Simulation summary

With r2SCAN+SOC, we obtain for the (110) facet of cubic MgLaZnIn [#216] (thickness t = 7.7 Å) a theoretical band-gap energy of 0.00 eV.